Computed values

Calculations on tetragonal ordered Sc<sub>2</sub>Al<sub>0.5</sub>In<sub>0.5</sub>Si<sub>2</sub> (space group No. 83) (+6.75% shear, axes [110] and [001]) with DFT (LDA) yield a density of states within about 0.2 eV of the Fermi level of 0.391 states/eV per atom. With DFT (LDA), we obtain for tetragonal Mg-Pd-Sn compound MgPd<sub>5</sub>Sn (space group No. 123) a reflectance at 589 nm of 62.34 %, a refractive index at 589 nm of 2.756, an extinction coefficient at 589 nm of 3.894, a refractive index at 193 nm of 1.129 and an extinction coefficient at 193 nm of 1.508. Calculations on BeZn6Se7 (space group R3m) with DFT (PBEsol) yield an elastic Debye temperature of 288.1 K. Calculations on cubic calcium aluminum bromide (CaAlBr<sub>6</sub>) (space group No. 225) with DFT (PBEsol) yield a density of states within about 0.2 eV of the Fermi level of 0.910 states/eV per atom.